r²SCAN gives SrZnOSe (space group Cmc21) an elastic stiffness C11 of 111 GPa, an elastic stiffness C12 of 53.6 GPa, an elastic stiffness C13 of 23.2 GPa, an elastic stiffness C22 of 82.6 GPa, an elastic stiffness C23 of 34.5 GPa and an elastic stiffness C33 of 146 GPa. r2SCAN+rVV10 predicts that UH12C8O6 (space group P-1) has a phonon contribution to the Helmholtz free energy (T = 50 K) of 206 meV per atom, a phonon contribution to the Helmholtz free energy (T = 100 K) of 205 meV per atom, a phonon contribution to the Helmholtz free energy (T = 200 K) of 199 meV per atom, a phonon contribution to the Helmholtz free energy (T = 298 K) of 190 meV per atom, a phonon contribution to the Helmholtz free energy (T = 600 K) of 141 meV per atom and a phonon contribution to the Helmholtz free energy (T = 1000 K) of 41 meV per atom. r2SCAN+rVV10 gives ordered CrSe₀.₅S₁.₅ (space group No. 156) a root mean square atomic displacement (Cr, ∥ c, 298 K) of 0.096 Å, an rms vibrational amplitude of chromium in a direction perpendicular to c at 298 K of 0.073 Å, a root mean square atomic displacement (Se, ∥ c, 298 K) of 0.097 Å, an rms vibrational amplitude of selenium in a direction perpendicular to c at 298 K of 0.084 Å, a root mean square atomic displacement (S, ∥ c, 298 K) of 0.096 Å and an rms vibrational amplitude of sulfur in a direction perpendicular to c at 298 K of 0.084 Å. r2SCAN and r2SCAN+rVV10 gives BaAg₂GeTeS₃ (space group No. 1) a largest linear electro-optic coefficient of 13.9 pm/V, a largest EO figure of merit n³r of 223 pm/V and a maximum electro-optic figure of merit n³r/ε (ε along the field) of 13.3 pm/V. r2SCAN+rVV10 predicts that MgCd₂Se₃ (space group No. 44) (temp. 300 K) has a grain-interior phonon thermal conductivity parallel to a at 100 nm grain size of 3.1 W/(m K), a grain-interior phonon thermal conductivity parallel to b at 100 nm grain size of 2.1 W/(m K) and a κL along c in a single 100 nm grain of 2.3 W/(m K). HSE06+SOC gives electrons in Ba6Y2W3O18 (space group R-3m) a (S²σ/τ)_max at room temperature of 19 ×10¹⁰ W/(m K² s), a (S²σ/τ)_max at T = 600 K of 24 ×10¹⁰ W/(m K² s) and a (S²σ/τ)_max at T = 900 K of 24 ×10¹⁰ W/(m K² s). r2SCAN+rVV10 gives CaAg2Te2 (space group P-3m1) an Ag–Te nearest-neighbor distance of 2.83 Å and a Ca–Te nearest-neighbor distance of 3.16 Å. r²SCAN gives cubic perovskite cesium cadmium fluoride (remark: without LO-TO splitting) a highest-frequency Γ mode without LO–TO splitting of 375 1/cm. HSE06+SOC predicts that electrons in WSiO5 (space group C2/c) has a thermoelectric power at 600 K and a carrier density of 1e+18 cm⁻³ of -718 μV K⁻¹, a thermoelectric power at 600 K and a carrier density of 1e+19 cm⁻³ of -520 μV K⁻¹, a thermoelectric power at 600 K and a carrier density of 1e+20 cm⁻³ of -324 μV K⁻¹ and a thermoelectric power at 600 K and a carrier density of 1e+21 cm⁻³ of -139 μV K⁻¹. r²SCAN predicts that SrAgSF (space group No. 129) has a position of the strongest infrared absorption band of 126 1/cm, an integrated intensity of the strongest infrared absorption band of 424 km/mol, a sum of IR intensities of 1158 km/mol and a highest longitudinal-optic (LO) polar mode frequency of 380 1/cm. r2SCAN+rVV10 gives AgMg₂GaTe₄ (space group No. 121) a one-dimensional rms displacement of Ag atoms at 298 K of 0.174 Å, a one-dimensional rms displacement of Mg atoms at 298 K of 0.142 Å, a one-dimensional rms displacement of Ga atoms at 298 K of 0.124 Å and a one-dimensional rms displacement of Te atoms at 298 K of 0.128 Å. r2SCAN+SOC gives electrons as charge carriers in SbSeI (antimony selenoiodide) (space group No. 62) a (S²σ/τ)_max at room temperature of 11 ×10¹⁰ W/(m K² s), a (S²σ/τ)_max at T = 600 K of 20 ×10¹⁰ W/(m K² s) and a (S²σ/τ)_max at T = 900 K of 27 ×10¹⁰ W/(m K² s). r²SCAN gives Bi4Si3O12 (space group I-43d) a position of the strongest infrared absorption band of 886 1/cm, an integrated intensity of the strongest infrared absorption band of 6843 km/mol, a sum of IR intensities of 19269 km/mol and a highest longitudinal-optic (LO) polar mode frequency of 994 1/cm. r2SCAN+rVV10 predicts that ordered AlSb₀.₅As₀.₅ (space group No. 115) (temp. 300 K) has a cubic anharmonic force as a percentage of the harmonic force at classical thermal displacements of 17, a 100 × τ_4ph⁻¹/τ_total⁻¹ for heat-carrying modes of 17 and a percentage of lattice thermal conductivity from wave-like tunnelling of 0.00. r²SCAN gives AlTaO₄ (aluminum tantalate) (space group No. 88) a highest phonon frequency ω_max of 899 1/cm, a zone-center wavenumber νLO of the highest longitudinal mode of 892 1/cm, an average phonon frequency ⟨ω⟩ of 447 1/cm, a Debye temperature θD from the average phonon frequency of 858 K, a maximum phonon gap width Δω_max of 0 1/cm and a zero-point energy correction of 83.2 meV per atom. r²SCAN gives BaCdO₂ (space group No. 62) a mean Ba on-site force constant of 106 N/m, a mean Cd on-site force constant of 130 N/m and a mean O on-site force constant of 97 N/m.